DFT results

Task: estimate the r2SCAN0 result for Li3LaBi2 [P-3m1] ((0001) in-plane biaxial strain of +2%).
Answer: theoretical lowest direct band-gap energy E_dir 1.889 eV

Q: What does r2SCAN give for LaYAl2O6 [R32] (remark: without LO-TO splitting)?
A: The top zone-centre optical mode is 767 cm⁻¹.

Q: What does PBEsol give for VPt2Si3 [Pmc21] ((001) in-plane biaxial strain of +1.2%)?
A: The theoretical band gap is 0.0 eV.

Q: What does AM05 give for ThRu3Si2 [P6/mmm] (+1% biaxial strain in the (11-20) plane)?
A: The electronic density of states near the Fermi level (within about 0.2 eV) is 0.660 states/eV per atom.

Q: What does r2SCAN give for ThSe2 [Pnma] (remark: without LO-TO splitting)?
A: The top zone-centre optical mode is 201 cm⁻¹.

Q: What does PBEsol+D3(BJ) give for InGaSe2 [P-6m2] (+1.6% biaxial strain in the (0001) plane) (remark: doubtful: the gap is so narrow that the bands may be inverted)?
A: The CBM effective mass is 0.06 mₑ.

Q: What does MACE-MPA-0 (machine-learned potential) give for Mg4PbSiO8 [F-43m]?
A: The G_VRH is 71.70 GPa, the Hill Young's modulus EH is 184.3 GPa, the elastic constant C11 is 213.3 GPa, the elastic constant C12 is 108.1 GPa, the elastic constant C44 is 88.22 GPa and the νH is 0.285.

Task: estimate the PET-OMat-S (machine-learned potential) result for Co6AsP [C2] (-1.5% biaxial strain in (010), no Poisson relaxation).
Answer: strain energy per atom 6.812 meV per atom and mean biaxial stress (tension positive) -6.722 GPa

Q: What does rev-vdW-DF2 give for L12 LaSn3 [Pm-3m] (remark: doubtful)?
A: The electronic density of states near the Fermi level (within about 0.2 eV) is 0.590 states/eV per atom.

Q: What does PBEsol give for Zr5SiN8 [F-43m]?
A: The hole eff. mass (directional harmonic avg.) is 0.725 mₑ, the G_VRH is 88.22 GPa, the Hill Young's modulus EH is 233.8 GPa, the elastic constant C11 is 350.9 GPa and the elastic constant C12 is 158.9 GPa.

Q: What does PET-OMat-S (machine-learned potential) give for WTi2VO8 [C2/m]?
A: The cell volume per atom is 11 Å³ per atom.

Task: estimate the PET-OMat-S (machine-learned potential) result for PdAu2In3 [R3m] (under an applied pressure of 2 GPa).
Answer: cell volume per atom 23 Å³ per atom

Q: What does r2SCAN give for Zr3Al3C5 [P63/mmc] ((10-10) in-plane biaxial strain of -1.5%)?
A: The electronic density of states near the Fermi level (within about 0.4 eV) is 0.085 states/eV per atom, the strain energy per atom is 8.136 meV per atom and the mean biaxial stress (tension positive) is -7.212 GPa.

Q: What does PBEsol give for L11 NiCu [R-3m] (-1% biaxial strain in the (0001) plane)?
A: The mean Fermi velocity ⟨vF⟩ is 3.646 10⁵ m/s, the maximum local spin moment is 0.088 μ_B, the strain energy per atom is 2.939 meV per atom and the mean biaxial stress (tension positive) is -4.340 GPa.

Task: estimate the PBE result for In2GaAlO6 [P-6m2] (+2% biaxial strain in (0001), no Poisson relaxation).
Answer: mean distance to the closest neighbouring atom 2.006 angstrom, shortest Ga nearest-neighbour distance 1.959 angstrom and maximum first-shell Ga–neighbour separation r_max 2.010 angstrom

Q: What does PBEsol give for In2GaAl2N5 [R3m] (remark: doubtful)?
A: The formation enthalpy is -0.6 eV/atom.